Within HSE12s, AgMo2Pt (space group Pmm2) is found to have a computed bandgap of 0.00 eV.
Na6OS2 (space group P-3m1) was studied in HSE06, where its Debye temperature Θ_D from the average sound velocity equals 405.6 K.
RbTaN2 (space group R-3m) was studied in SevenNet-0 (machine-learned potential), where its formation energy per atom equals -0.75 eV per atom.
beta-magnesium silver antimonide (space group P4/nmm) (+2.25% biaxial strain in the (100) plane, other dimensions held) was studied in HSE06 (remark: without LO-TO splitting), where its maximum zone-center phonon frequency (no LO-TO splitting) equals 186 1/cm.
GeHf2O8Sn (space group I-4m2) was studied in PBEsol, where its K_0 equals 202 GPa.
In3N2P (space group P3m1) (+3% uniaxial strain along [11-20]) was studied in PBEsol (remark: without LO-TO splitting), where its maximum zone-center phonon frequency (no LO-TO splitting) equals 528 1/cm.
Within GFN1-xTB (tight binding), ordered Si0.5Sn0.5 (space group R-3m) (-1% uniaxial strain along [0001]) is found to have an energy relative to the unstrained structure of 0.690 meV atom⁻¹ and a uniaxial stress (+ tensile, − compressive) of -0.890 GPa.
As2Mg2Y (space group P-3m1) was studied in PET-OMat-S (machine-learned potential), where its Hill-averaged shear modulus G_H equals 31.73 GPa, its aggregate Young's modulus Y (VRH) equals 81.89 GPa, its elastic stiffness c11 equals 102.5 GPa, its elastic stiffness c12 equals 45.07 GPa, its elastic stiffness c13 equals 48.67 GPa and its elastic stiffness c33 equals 96.07 GPa.